HISS run on interstitial hydrogen near the interface between amorphous Hf0.5Zr0.5O2 and the underlying amorphous SiO2, 4.5 Å into the amorphous Hf0.5Zr0.5O2 from interface 1, bonded to 1 O at charge +2, bonded to 1 Hf + 1 Zr at charge -2 (remark: one site in one model; shallow levels aren't counted; its depth differs with its charge) finished: stable charge with the Fermi level at the VBM of amorphous Hf0.5Zr0.5O2 = 2 e, stable charge with the Fermi level at the CBM of amorphous Hf0.5Zr0.5O2 = -2 e